First-principles data

formula  symmetry  system  functional  remark  result
CrIr6V  P-6m2, no. 187  Pd_Ir defect (site 2 of 2), 1 in 18  PET-OMat-S (machine-learned potential)  -  substitution energy 0.65 eV
HfO2  -  (100)-oriented film, about 7 Å thick  HSEsol  -  calculated energy gap 5.29 eV
Br5InNa4  I4/m, no. 87  -  LDA  -  orientationally averaged effective hole mass (harmonic average) 0.530 m0
Ag2CdGeTeS3  P1  -  r2SCAN+D3(BJ)  doubtful: it includes the strain energy of another functional's geometry  heat of formation -0.38 eV per atom
hexagonal Li3Sb  P63/mmc, no. 194  neutral Vac_Li defect (11-fold site), under +2.4% of biaxial strain in the (0001) plane, 24-atom cell  PBEsol+D3(BJ)  doubtful  net μ_spin per cell 0.000 μ_B; largest single-site spin moment (m_max) 0.000 μ_B
Cu2MnGaSe4  I-42m  -  mBEEF  -  electronic DOS in a window of about ±0.4 eV centered on the Fermi energy 0.362 states/eV per atom; spin polarisation near the Fermi level 63.61 %; largest single-site spin moment (m_max) 4.186 μ_B
ordered ZnSe0.5Te0.5  I-42d, no. 122  -  PET-OMat-S (machine-learned potential)  -  G_H 23.60 GPa; VRH Young's modulus 60.82 GPa; elastic stiffness c11 67.66 GPa; elastic stiffness c12 37.63 GPa; elastic stiffness c13 38.36 GPa; elastic stiffness c33 67.51 GPa
Al2S2Te  I41md, no. 109  -  MS0  -  electron band mass 0.54 m0
Al4Cu2NiRh  Amm2, no. 38  neutral Vac_Al defect (site 2 of 2), 32-atom cell  r2SCAN  -  electronic DOS in a window of about ±0.4 eV centered on the Fermi energy 0.320 states/eV per atom
PbS2Sn  P-1, no. 2  Sb_Sn defect, 1 in 8  AM05  doubtful: it includes the strain energy of another functional's geometry  substitution energy 0.99 eV
Co2NiSi2Ti  P21/m, no. 11  -  AM05  -  electronic DOS in a window of about ±0.4 eV centered on the Fermi energy 0.679 states/eV per atom
RhSnY2  P21/m, no. 11  -  PBEsol  -  electronic DOS in a window of about ±0.2 eV centered on the Fermi energy 0.510 states/eV per atom
IrMoO5  Amm2  Al substituting for Ir, 1 in 4  r2SCAN  -  substitution energy -5.69 eV
Ag2CdGeS4  Pna21  Au substituting for Cd, 1 in 4  r2SCAN  -  lattice parameter a 13.90 Å; cell length b 7.972 Å; lattice parameter c 6.570 Å; ⟨d_NN⟩ (dopant site, 4-fold coordination) 2.574 Å; atomic volume change ΔΩ/Ω_0 -1.320 %
AgIn5S4Se4  P-42m, no. 111  N_Se defect, 1 in 8  GW (G₀W₀@r2SCAN)  doubtful: the step to a band edge, which was taken from another method's bands, may not hold here  calculated largest energy gap near the Fermi level 0.756 eV; calculated ε(lowest unoccupied) − ε(highest occupied) 0.756 eV
Al2As4In3Sb  Imm2, no. 44  -  LDA  doubtful: it includes the strain energy of another functional's geometry  heat of formation -0.24 eV per atom